Calculated properties

DFT-HSE06 predicts that the CuCoRu$_{2}$(11$\bar{2}$0) surface in #187 (5.2 Å thick film) has an E$_{vac}$ − E$_{F}$ of 4.44 eV.
CHGNet 0.3.0 (machine-learned potential) predicts that VUC$_{2}$ in #62 has a cell volume per atom of 12.0 Å³/atom.
DFT-PBEsol predicts that ordered Hf$_{0.5}$Zr$_{0.375}$Ti$_{0.125}$ in #31 has a lowest Γ-point phonon frequency excluding acoustic modes (imaginary reported as negative) of 48.59 cm⁻¹.
r2SCAN+SOC gives Nb-site Mo (site 2 of 2) in Nb$_{3}$Ti$_{5}$CN$_{7}$ in #8 (site fraction 1/6) (remark: doubtful: it includes the strain energy of another functional's geometry) a substitutional energy of 1.54 eV.
BEEF-vdW predicts that Ir3NiB3 in R-3 has a formation enthalpy of -0.17 eV per atom.
DFT-r2SCAN gives the (110) surface of VNi in P4/mmm (8.8 Å film) a density of states N(E) averaged over approximately E$_{F}$ ± 0.2 eV of 1.212 states/eV per atom.
DFT (LDA) gives Fe3AuO in Cmcm a density of states N(E) averaged over approximately E$_{F}$ ± 0.4 eV of 0.735 states/eV per atom, a spin polarization near E$_{F}$ of -51.63 % and a maximum local spin moment of 2.906 μB.
DFT-r2SCAN predicts that Sn$_{2}$SiN$_{4}$ in #74 has a conduction-band effective mass of 0.18 m_0.
DFT-PBEsol gives SnIn$_{2}$Ag$_{7}$ in #8 a cell volume per atom of 18.3 Å³/atom.
HSE12s gives the Al$_{6}$MnSi$_{2}$(10$\bar{1}$0) surface in #189 (17.7 Å thick film) (remark: doubtful: it includes the strain energy of another functional's geometry) a surface energy σ of 0.95 J m-2.
DFT-PBEsol gives a neutral As vacancy in Al$_{6}$P$_{4}$AsSb in #6 (supercell of 48 atoms) a total spin magnetic moment of the cell of 1 μB and a maximum local spin moment of 0.127 μB.
DFT-HSE06 gives a neutral Ga vacancy (next to 3 Ga, 2 Pt and 4 Zr) in Ga$_{2}$PtZr in #62 (supercell of 32 atoms) a density of states N(E) averaged over approximately E$_{F}$ ± 0.4 eV of 0.270 states/eV per atom.
AM05 predicts that Ca-site Sr in La$_{2}$MgCa in #123 (site fraction 1/8) (remark: doubtful: it includes the strain energy of another functional's geometry) has a substitutional energy of 0.15 eV.
DFT-HSE06 gives Nb substituting for Sn in L12 Ni3Sn in Pm-3m (1 in 8) a substitutional energy of -0.49 eV.
OFR2 predicts that Ta2NbW6Al3 in Immm has a density of states N(E) averaged over approximately E$_{F}$ ± 0.4 eV of 0.907 states/eV per atom.
vdW-DF-cx gives Ru$_{2}$CaBa$_{3}$O$_{8}$Cl in #1 (distant dopant pair) a density of states N(E) averaged over approximately E$_{F}$ ± 0.4 eV of 0.583 states/eV per atom.